Simulation summary

1. clean NiSi(010) (Pnma setting, b the shortest axis), Mo atom (in Cl4Mo; bonded to 4 Cl, and to Si of the surface) of reacted MoCl5 (split into Cl4Mo (on Ni and Si) and Cl (on Si)), adsorption density 0.89 nm⁻²: r²SCAN+rVV10 (remark: the thin slab distorts; the surface is metastable, as it has a lower form; other products may be lower) minimum bond distance r<sub>min</sub>(Mo–Cl) 2.40 Å, Mo-Cl bond length (max) 2.54 Å, adsorbate–substrate bond distance d(Mo–Si) 2.38 Å, Δz above the uppermost heavy atom of the adsorbate-free surface 2.2 Å
2. Si<sub>3</sub>N<sub>4</sub>(0001) (β phase, NH<sub>2</sub>: 6.0 nm⁻², NH: 6.0 nm⁻²), Mo atom (in Cl4Mo; bonded to 4 Cl, and to N of the surface) of the adsorbed product of the step N-H* + MoCl5 → N-MoCl4* + HCl, adsorption density 0.67 nm⁻²: r²SCAN+rVV10 (remark: the product may have lower forms) minimum bond distance r<sub>min</sub>(Mo–Cl) 2.34 Å, Mo-Cl bond length (max) 2.38 Å, adsorbate–substrate bond distance d(Mo–N) 1.72 Å, Δz above the uppermost heavy atom of the adsorbate-free surface 1.7 Å